Compound  Symmetry  System  Theory  Remark  Result
β-Ga2O3  No. 12  H_{i}–In_{Ga}, charge +1, on the Ga site with 6 O at 1.94 to 2.07 Å, atom: Ga with 4 O at 1.81 to 1.93 Å, 2.3 Å from the defect  HSE06 ΔSCF on r2SCAN geometries  such values missed their lab check, which had only other elements  Ga 2p binding energy shift with respect to the corresponding site in the pristine bulk 0.81 eV; Ga 2p BE shift referenced to the mean over Ga sites in the pristine host 0.86 eV
amorphous Ga-Zn oxide (Ga:Zn = 5:1)  -  Ga atom (neighbours O at 1.81, 1.85 and 1.95 Å; H at 1.55 Å; nearest metal Ga at 2.73 Å; 1.55 Å from the defect) at an O vacancy holding one H (charge +1; as H on metal; the missing O was bonded to 3 Ga; nearest metals Ga at 1.6 Å, Ga at 2.0 Å, Ga at 3.0 Å, Ga at 3.1 Å and Zn at 3.3 Å)  HSE06 ΔSCF on r2SCAN geometries  not checked against measurements; a learned potential made the glass; includes a lasting rearrangement of the glass; without the cell's charged background, about 0.2 eV higher per unit of positive charge  ΔBE(Ga 2p) relative to the Ga mean in the defect-free film -0.10 eV
non-crystalline In-Ga oxide of metal composition In:Ga = 1:2  -  Ga atom (with a share of the trapped electrons; neighbours O at 1.87, 1.89, 1.96 and 1.98 Å; nearest metal In at 2.71 Å; 1.7 Å from the defect) at an O vacancy (charge 0; the missing O was bonded to 1 In and 2 Ga; nearest metals Ga at 1.7 Å, In at 1.8 Å, Ga at 2.4 Å, Ga at 3.4 Å and Ga at 3.4 Å)  r2SCAN ΔSCF  not checked against measurements; a learned potential made the glass; it may ionize in a larger cell  ΔBE(Ga 2p) relative to the Ga mean in the defect-free film -1.08 eV
CuAu-type In0.5Ga0.5As  -  Be_{Ga}, In and Ga in alternate (001) planes (the real alloy is mostly random), charge -1, atom: Ga with 4 As at 2.47 to 2.49 Å, 4.1 Å from the defect  HSE06 ΔSCF on r2SCAN geometries  such values missed their lab check, which had only other elements; one k-point can split like atoms by about 0.3 eV  Ga 2p core-level shift relative to the perfect crystal -0.25 eV